{"formula": "C1 Ga1 Mn1 Mo1", "sg": "#186", "case": "N on the C site, on 1 of 8 sublattice sites", "xc": "DFT-r2SCAN", "density of states within about 0.4 eV of the Fermi energy [states/eV per atom]": 0.478, "spin polarisation near the Fermi level [%]": -7.64, "cell spin magnetic moment [Bohr magnetons]": 20.83, "maximum atom-resolved spin moment [Bohr magnetons]": 3.166}
{"formula": "Sn3CdS4", "sg": "Pm-3m", "xc": "DFT-PBEsol", "density of states within about 0.4 eV of the Fermi energy [states/eV per atom]": 0.159}
{"formula": "Ca2 Ga1 Pd6", "sg": "#12", "xc": "BEEF-vdW", "density of states within about 0.4 eV of the Fermi energy [states/eV per atom]": 0.370}
{"formula": "Ag2 Ga1 Ge1 Te4", "sg": "#82", "case": "neutral Ge antisite on the Ag site (site 1 of 2), 32-atom simulation cell", "xc": "optB86b-vdW", "density of states within about 0.4 eV of the Fermi energy [states/eV per atom]": 0.333}
{"formula": "Al5 Pt1", "sg": "#140", "case": "Ir on the Pt site, on 1 of 4 sublattice sites", "xc": "SCAN", "remark": "doubtful", "density of states within about 0.4 eV of the Fermi energy [states/eV per atom]": 0.261}
{"formula": "Ba2 O6 Pb1 Ru1", "sg": "#87", "xc": "DFT-r2SCAN", "density of states within about 0.4 eV of the Fermi energy [states/eV per atom]": 0.138, "spin polarisation near the Fermi level [%]": 2.64, "maximum atom-resolved spin moment [Bohr magnetons]": 1.839}
{"formula": "Al1 C1 Hf3 N1", "sg": "#164", "case": "Si on the C site, on 1 of 8 sublattice sites", "xc": "DFT-HSE06", "remark": "doubtful: the average over energy may be far from the value at the Fermi level itself, and can even change the other way", "density of states within about 0.4 eV of the Fermi energy [states/eV per atom]": 0.292}
{"formula": "Fe1 Ga1", "sg": "#166", "case": "Mg on the Ga site (site 1 of 3), on 1 of 13 sublattice sites", "xc": "DFT-r2SCAN", "density of states within about 0.4 eV of the Fermi energy [states/eV per atom]": 0.457, "spin polarisation near the Fermi level [%]": -56.73, "cell spin magnetic moment [Bohr magnetons]": 31.81, "maximum atom-resolved spin moment [Bohr magnetons]": 2.778}
{"formula": "La5 Pb3 S1", "sg": "#193", "case": "neutral S vacancy defect, 36-atom simulation cell", "xc": "DFT-HSE06", "density of states within about 0.4 eV of the Fermi energy [states/eV per atom]": 0.543}
{"formula": "Hf1 N4 Nb1 Ta2", "sg": "#156", "xc": "HISS", "density of states within about 0.4 eV of the Fermi energy [states/eV per atom]": 0.178}
{"formula": "TiAuIn2", "sg": "P4/mmm", "xc": "vdW-DF2", "density of states within about 0.4 eV of the Fermi energy [states/eV per atom]": 0.581}
{"formula": "Hf4TiS4Se6", "sg": "P3m1", "xc": "rVV10", "density of states within about 0.4 eV of the Fermi energy [states/eV per atom]": 0.167}
{"formula": "Ge7 Sn5", "sg": "#143", "xc": "vdW-DF2", "density of states within about 0.4 eV of the Fermi energy [states/eV per atom]": 0.130}
{"formula": "Nb3 Pt2 Ta2 Ti1", "sg": "#5", "xc": "DFT (LDA)", "density of states within about 0.4 eV of the Fermi energy [states/eV per atom]": 0.896}
{"formula": "Mo3B2", "sg": "P4/mbm", "case": "Rh substituting for Mo (6-fold site), 1 in 18", "xc": "DFT-HSE06", "density of states within about 0.4 eV of the Fermi energy [states/eV per atom]": 0.379}
{"formula": "Cr1 Ir2 Rh1", "sg": "#38", "case": "neutral H in an interstitial position, 32-atom simulation cell", "xc": "DFT-r2SCAN", "density of states within about 0.4 eV of the Fermi energy [states/eV per atom]": 0.870, "spin polarisation near the Fermi level [%]": 32.21, "cell spin magnetic moment [Bohr magnetons]": 9.142, "maximum atom-resolved spin moment [Bohr magnetons]": 2.301}
{"formula": "Mo5 Ta3", "sg": "#229", "xc": "optB88-vdW", "density of states within about 0.4 eV of the Fermi energy [states/eV per atom]": 0.575}
{"formula": "anti-ThCr2Si2-type La₂BiO₂", "xc": "OFR2", "density of states within about 0.4 eV of the Fermi energy [states/eV per atom]": 0.177}
{"formula": "Hf2Ge", "sg": "I4/mcm", "case": "Au substituting for Ge, 1 in 8", "xc": "DFT-PBEsol", "density of states within about 0.4 eV of the Fermi energy [states/eV per atom]": 0.622}
{"formula": "Al6 Co2 Ni3 Rh1", "sg": "#38", "case": "neutral Co antisite on the Al site (next to 6 Al, 4 Co, 2 Ni and 2 Rh), 24-atom simulation cell", "xc": "DFT-HSE06", "remark": "doubtful: the cells may be in different spin or electronic states, so their differences needn't come from the stated change", "density of states within about 0.4 eV of the Fermi energy [states/eV per atom]": 0.236}
{"formula": "Zr4PtAg", "sg": "P4/mmm", "xc": "vdW-DF3-opt1", "density of states within about 0.4 eV of the Fermi energy [states/eV per atom]": 0.667}
{"formula": "Ge3 In1 Ir4 Sr2", "sg": "#21", "xc": "DFT-PBEsol", "density of states within about 0.4 eV of the Fermi energy [states/eV per atom]": 0.441}
{"formula": "Ca2Ir4Ga3Al", "sg": "P-4m2", "xc": "optB88-vdW", "density of states within about 0.4 eV of the Fermi energy [states/eV per atom]": 0.391}
{"formula": "LaY3Ga4", "sg": "P4/mmm", "xc": "DFT (LDA)", "density of states within about 0.4 eV of the Fermi energy [states/eV per atom]": 0.551}
{"formula": "Si8C5Ge3", "sg": "Cm", "case": "As substituting for Ge (site 1 of 3), 1 in 6", "xc": "BEEF-vdW", "density of states within about 0.4 eV of the Fermi energy [states/eV per atom]": 0.134}
{"formula": "thiospinel FeRh₂S₄", "xc": "MS2", "density of states within about 0.4 eV of the Fermi energy [states/eV per atom]": 0.625}
{"formula": "Al5 Mo1", "sg": "#15", "case": "Y on the Mo site, on 1 of 6 sublattice sites", "xc": "HSE12", "density of states within about 0.4 eV of the Fermi energy [states/eV per atom]": 0.171}
{"formula": "Bi1 La2 S1", "sg": "#166", "case": "Ba on the La site, on 1 of 14 sublattice sites", "xc": "DFT-HSE06", "density of states within about 0.4 eV of the Fermi energy [states/eV per atom]": 0.359}
{"formula": "Ti5Nb3CN7", "sg": "Cm", "case": "Bi substituting for Ti (site 3 of 4), 1 in 10", "xc": "DFT-PBEsol", "density of states within about 0.4 eV of the Fermi energy [states/eV per atom]": 0.390}
{"formula": "Fe4 Ga1 Sc1", "sg": "#216", "xc": "r2SCAN+rVV10", "density of states within about 0.4 eV of the Fermi energy [states/eV per atom]": 0.773, "spin polarisation near the Fermi level [%]": -35.47, "maximum atom-resolved spin moment [Bohr magnetons]": 2.553}
{"formula": "Sn6Sb2TeSe3", "sg": "P-1", "case": "neutral Sb interstitial, 36-atom cell", "xc": "DFT-PBEsol", "density of states within about 0.4 eV of the Fermi energy [states/eV per atom]": 0.353}
{"formula": "Al3 Hf2 Rh1", "sg": "#166", "case": "neutral Al vacancy defect, 24-atom simulation cell", "xc": "r2SCAN+SOC", "density of states within about 0.4 eV of the Fermi energy [states/eV per atom]": 0.714}